Compound & Space group & System & experimental value & Functional & Remark & Result \\
\hline
NaInO$_{2}$ & I$\bar{4}$2d & - & NaInO2 (layered structure): band gap = 3.9 eV & SCAN+rVV10 & doubtful: it relaxed to a cell whose proportions differ from the given one's by over 8% & calculated band gap 1.79 eV \\
3R-TaSe2 & R3m & - & - & rVV10 & without LO-TO splitting & highest zone-center phonon frequency 237 cm-1 \\
BaCa$_{4}$Cd & P4/mmm & +3% equibiaxial strain in (001), other strain components zero & - & DFT (LDA) & - & density of states within about 0.2 eV of the Fermi level 1.218 states/eV per atom \\
HfTi2VN4 & P3m1 & - & - & DFT-PBEsol & - & lowest optical phonon at the zone centre (negative if imaginary) 112.2 cm⁻¹; resistivity from phonons at 300 K (in the basal plane) 89.45 μΩ cm; resistivity from phonons at 300 K (along c) 34.00 μΩ cm; electron-phonon coupling constant λ 0.676; electrons' mean free path at 300 K 2.554 nm \\
HfZrSi & P4/nmm & - & - & DFT (LDA) & - & density of states within about 0.2 eV of the Fermi level 0.605 states/eV per atom \\
CdZnS$_{2}$ & R3m & uniaxial strain ∥ [0001]: -2.4%, transverse dimensions constant & - & DFT-PBEsol & without LO-TO splitting & highest zone-center phonon frequency 339 cm-1 \\
TiCoGe & P$\bar{6}$2m & +1.2% (0001) biaxial strain & - & PET-OMat-S (machine-learned potential) & - & volume 13.9 Å³/atom \\
InNbO$_{3}$ & R3m & - & - & WC & - & volume 13.4 Å³/atom \\